{"compound": "SrMn4As6", "space_group": "P-1", "method": "DFT-PBE", "cell volume per atom [A^3/atom]": 18.8}
{"compound": "In2AlAs2Sb", "space_group": "Imm2", "method": "PET-OMat-S (machine-learned potential)", "Debye temperature Θ_D from the average sound velocity [K]": 245.2}
{"compound": "BaSrNb2O6", "space_group": "P4/mmm", "system": "-0.75% biaxial strain in the (001) plane", "method": "MACE-MPA-0 (machine-learned potential)", "strain energy per atom [meV atom⁻¹]": 1.727, "mean in-plane stress σ_∥ (positive = tensile) [GPa]": -2.707}
{"compound": "ordered Sn0.5Si0.5O2", "space_group": "P321", "method": "PBE0", "calculated smallest direct gap [eV]": 4.929}
{"compound": "chalcopyrite MgSiAs2", "space_group": "I-42d", "method": "DFT-PBE", "formation enthalpy [eV/atom]": -0.31}
{"compound": "Pb8S3Se5", "space_group": "Pm", "system": "+1.6% biaxial strain in the (001) plane", "method": "rev-vdW-DF2", "cell volume per atom [A^3/atom]": 29.1}
{"compound": "GeSSe", "system": "freestanding sheet, -1.5% biaxial strain in its plane", "method": "LAK", "remark": "doubtful", "conduction band minimum below the vacuum level [eV]": 5.69}
{"compound": "AuCuSn2", "space_group": "P-3m1", "system": "+1.5% uniaxial strain along [0001]", "method": "DFT-PBEsol", "N(E) within ~0.2 eV of E_F [states/eV per atom]": 0.327, "average Fermi velocity [10⁵ m/s]": 11.22, "σ (uniaxial, tension positive) [GPa]": 2.017}